DFT results

cotunnite-type lead dibromide in Pnma, #62
functional: r²SCAN
electron density-of-states effective mass: 2.42 m_e
lightest principal electron mass: 0.55 m_e
m*_e along the heaviest axis: 1.25 m_e
interband spacing to the next-higher band at the electron band edge: 0.04 eV
DOS effective mass m_d* for holes: 7.86 m_e
effective hole mass m_h* along the direction of smallest mass: 1.32 m_e

tetragonal Ba4Sb2O in I4mm, #107
functional: r²SCAN
electron density-of-states effective mass: 0.31 m_e
lightest principal electron mass: 0.20 m_e
m*_e along the heaviest axis: 0.88 m_e
interband spacing to the next-higher band at the electron band edge: 0.40 eV
DOS effective mass m_d* for holes: 0.95 m_e
effective hole mass m_h* along the direction of smallest mass: 0.27 m_e

wurtzite CdS in P63mc
functional: r²SCAN
electron density-of-states effective mass: 0.16 m_e
lightest principal electron mass: 0.16 m_e
m*_e along the heaviest axis: 0.17 m_e
interband spacing to the next-higher band at the electron band edge: 1.59 eV
DOS effective mass m_d* for holes: 1.97 m_e
effective hole mass m_h* along the direction of smallest mass: 1.16 m_e
measured: electron mass = 0.21 m_e (average weighted mass), hole mass = 0.8 m_e (300 K)

trigonal SnGeO3 in P-31m, #162
functional: r²SCAN
electron density-of-states effective mass: 0.77 m_e
lightest principal electron mass: 0.60 m_e
m*_e along the heaviest axis: 0.65 m_e
interband spacing to the next-higher band at the electron band edge: 2.01 eV
DOS effective mass m_d* for holes: 2.06 m_e
effective hole mass m_h* along the direction of smallest mass: 1.25 m_e

GaSCl in Pnnm
functional: r2SCAN+D4
electron density-of-states effective mass: 0.43 m_e
minimum CB to CB+1 separation ΔE_min around the CBM: 0.27 eV
lightest principal electron mass: 0.26 m_e
m*_e along the heaviest axis: 0.64 m_e
interband spacing to the next-higher band at the electron band edge: 0.48 eV
DOS effective mass m_d* for holes: 4.53 m_e

tetragonal HgMnS2 in P-4m2, #115
functional: r²SCAN
electron density-of-states effective mass: 0.24 m_e
lightest principal electron mass: 0.24 m_e
m*_e along the heaviest axis: 0.26 m_e
interband spacing to the next-higher band at the electron band edge: 1.71 eV
DOS effective mass m_d* for holes: 6.89 m_e
effective hole mass m_h* along the direction of smallest mass: 2.11 m_e

LiIn2SbO6 in Pmn21
functional: r²SCAN
electron density-of-states effective mass: 0.30 m_e
lightest principal electron mass: 0.27 m_e
m*_e along the heaviest axis: 0.36 m_e
interband spacing to the next-higher band at the electron band edge: 3.15 eV
DOS effective mass m_d* for holes: 4.18 m_e
effective hole mass m_h* along the direction of smallest mass: 1.18 m_e

rhombohedral CdZr(BO3)2 in R-3, #148
functional: r²SCAN
electron density-of-states effective mass: 0.81 m_e
lightest principal electron mass: 0.86 m_e
m*_e along the heaviest axis: 0.87 m_e
interband spacing to the next-higher band at the electron band edge: 0.61 eV
DOS effective mass m_d* for holes: 3.03 m_e
effective hole mass m_h* along the direction of smallest mass: 1.10 m_e

triclinic PdSeBr2 in P-1, #2
functional: r2SCAN+rVV10
electron density-of-states effective mass: 1.13 m_e
lightest principal electron mass: 0.45 m_e
m*_e along the heaviest axis: 1.08 m_e
interband spacing to the next-higher band at the electron band edge: 0.19 eV
DOS effective mass m_d* for holes: 3.78 m_e
effective hole mass m_h* along the direction of smallest mass: 0.53 m_e

tetragonal antimonyl iodide in P4/nmm, #129
functional: r2SCAN+D4
electron density-of-states effective mass: 0.82 m_e
minimum CB to CB+1 separation ΔE_min around the CBM: 0.55 eV
lightest principal electron mass: 0.20 m_e
m*_e along the heaviest axis: 47.23 m_e
interband spacing to the next-higher band at the electron band edge: 0.81 eV
DOS effective mass m_d* for holes: 5.71 m_e

monoclinic CaCdI4 in P2/m, #10
functional: r2SCAN+rVV10
electron density-of-states effective mass: 1.25 m_e
lightest principal electron mass: 0.36 m_e
m*_e along the heaviest axis: 5.26 m_e
interband spacing to the next-higher band at the electron band edge: 2.04 eV
DOS effective mass m_d* for holes: 2.60 m_e
effective hole mass m_h* along the direction of smallest mass: 0.61 m_e